DFT results

Q: What does PBEsol+DMFT give for Rh5Co [P-3m1] (+1% biaxial strain in the (0001) plane, other dimensions held)?
A: The highest long-lived on-site d-electron moment in the paramagnetic (PM) phase is 1.035 μB, the largest instantaneous d-shell magnetic moment is 1.774 μB and the quasiparticle mass renormalisation is 1.678.

Q: What does PBEsol+DMFT give for rhombohedral LaCuO₃ (+1% biaxial strain parallel to (0001), zero out-of-plane strain)?
A: The highest long-lived on-site d-electron moment in the paramagnetic (PM) phase is 0.112 μB, the largest instantaneous d-shell magnetic moment is 0.939 μB and the quasiparticle mass renormalisation is 1.321.

Q: What does PBEsol+DMFT give for Cu₃NbS₃Se [R3m, no. 160]?
A: The highest long-lived on-site d-electron moment in the paramagnetic (PM) phase is 0.000 μB and the largest instantaneous d-shell magnetic moment is 1.674 μB.

Q: What does PBEsol+DMFT give for Ni2Ag3Cu2 [C2/m]?
A: The highest long-lived on-site d-electron moment in the paramagnetic (PM) phase is 0.265 μB, the largest instantaneous d-shell magnetic moment is 0.980 μB and the quasiparticle mass renormalisation is 1.813.

Q: What does PBEsol+DMFT give for IrCo [I4₁/amd, no. 141]?
A: The highest long-lived on-site d-electron moment in the paramagnetic (PM) phase is 0.405 μB, the largest instantaneous d-shell magnetic moment is 1.535 μB and the quasiparticle mass renormalisation is 1.526.

Task: estimate the PBEsol+DMFT result for PdSe₂ [C2/m, no. 12].
Answer: highest long-lived on-site d-electron moment in the paramagnetic (PM) phase 0.042 μB, largest instantaneous d-shell magnetic moment 0.946 μB and quasiparticle mass renormalisation 1.034

Task: estimate the PBEsol+DMFT result for Y2MnZrS6 [R3] (-0.8% biaxial strain in the (10-10) plane).
Answer: highest long-lived on-site d-electron moment in the paramagnetic (PM) phase 4.748 μB and largest instantaneous d-shell magnetic moment 4.775 μB

Task: estimate the PBEsol+DMFT result for CoPtPdNi₅ [P4/mmm, no. 123] (+1% [110] uniaxial strain, lateral dimensions fixed).
Answer: highest long-lived on-site d-electron moment in the paramagnetic (PM) phase 1.589 μB and largest instantaneous d-shell magnetic moment 1.869 μB

Q: What does PBEsol+DMFT give for BiTiF₆ [R3̄, no. 148] (-0.75% [0001] uniaxial strain)?
A: The highest long-lived on-site d-electron moment in the paramagnetic (PM) phase is 0.976 μB and the largest instantaneous d-shell magnetic moment is 1.203 μB.

Q: What does PBEsol+DMFT give for CuGeF₄ [C2/c, no. 15]?
A: The highest long-lived on-site d-electron moment in the paramagnetic (PM) phase is 0.973 μB and the largest instantaneous d-shell magnetic moment is 0.991 μB.

Task: estimate the PBEsol+DMFT result for Co₅Al [P6̄2m, no. 189] (-1% (0001) biaxial strain).
Answer: highest long-lived on-site d-electron moment in the paramagnetic (PM) phase 0.584 μB, largest instantaneous d-shell magnetic moment 1.527 μB and quasiparticle mass renormalisation 1.914

Q: What does PBEsol+DMFT give for Hf₂VSe₃Te₃ [P3m1, no. 156]?
A: The highest long-lived on-site d-electron moment in the paramagnetic (PM) phase is 1.502 μB, the largest instantaneous d-shell magnetic moment is 2.253 μB and the quasiparticle mass renormalisation is 2.495.

Task: estimate the PBEsol+DMFT result for FeCo₈ [I4/mmm, no. 139] (-1% [110] uniaxial strain).
Answer: highest long-lived on-site d-electron moment in the paramagnetic (PM) phase 1.682 μB, largest instantaneous d-shell magnetic moment 2.338 μB and quasiparticle mass renormalisation 2.281

Task: estimate the PBEsol+DMFT result for PdWS2Se2 [C2/m].
Answer: highest long-lived on-site d-electron moment in the paramagnetic (PM) phase 0.054 μB, largest instantaneous d-shell magnetic moment 0.935 μB and quasiparticle mass renormalisation 1.020

Task: estimate the PBEsol+DMFT result for MnP-type MoAs [Pnma].
Answer: highest long-lived on-site d-electron moment in the paramagnetic (PM) phase 0.155 μB, largest instantaneous d-shell magnetic moment 1.760 μB and quasiparticle mass renormalisation 1.141

Q: What does PBEsol+DMFT give for Mn₃PtPdNi₇ [Pmmm, no. 47] (at 1.5 GPa)?
A: The highest long-lived on-site d-electron moment in the paramagnetic (PM) phase is 3.561 μB and the largest instantaneous d-shell magnetic moment is 3.720 μB.

Q: What does PBEsol+DMFT give for CrAu₂ [I4/mmm, no. 139] (+2.4% [001] uniaxial strain)?
A: The highest long-lived on-site d-electron moment in the paramagnetic (PM) phase is 4.269 μB and the largest instantaneous d-shell magnetic moment is 4.365 μB.

Q: What does PBEsol+DMFT give for Cu3Au-type SnNi₃?
A: The highest long-lived on-site d-electron moment in the paramagnetic (PM) phase is 0.088 μB, the largest instantaneous d-shell magnetic moment is 0.984 μB and the quasiparticle mass renormalisation is 1.589.

Task: estimate the PBEsol+DMFT result for CoTi2S4 [C2/m] (at 6 GPa).
Answer: highest long-lived on-site d-electron moment in the paramagnetic (PM) phase 0.640 μB, largest instantaneous d-shell magnetic moment 1.534 μB and quasiparticle mass renormalisation 1.785

Task: estimate the PBEsol+DMFT result for NbPd [P4/mmm, no. 123].
Answer: highest long-lived on-site d-electron moment in the paramagnetic (PM) phase 0.132 μB, largest instantaneous d-shell magnetic moment 1.760 μB and quasiparticle mass renormalisation 1.123

Q: What does PBEsol+DMFT give for Ti₅Mo₃ [P4/mmm, no. 123] (-1.5% [001] uniaxial strain)?
A: The highest long-lived on-site d-electron moment in the paramagnetic (PM) phase is 0.201 μB, the largest instantaneous d-shell magnetic moment is 1.764 μB and the quasiparticle mass renormalisation is 1.169.

Q: What does PBEsol+DMFT give for Mo₂N [P4₂/mnm, no. 136]?
A: The highest long-lived on-site d-electron moment in the paramagnetic (PM) phase is 0.121 μB, the largest instantaneous d-shell magnetic moment is 1.752 μB and the quasiparticle mass renormalisation is 1.156.

Q: What does PBEsol+DMFT give for In3Ag2Co2Sb3 [P3m1] (at 4 GPa)?
A: The highest long-lived on-site d-electron moment in the paramagnetic (PM) phase is 0.158 μB, the largest instantaneous d-shell magnetic moment is 1.345 μB and the quasiparticle mass renormalisation is 1.208.

Q: What does PBEsol+DMFT give for HfCo₂Al [P4/mmm, no. 123]?
A: The highest long-lived on-site d-electron moment in the paramagnetic (PM) phase is 0.299 μB, the largest instantaneous d-shell magnetic moment is 1.414 μB and the quasiparticle mass renormalisation is 1.563.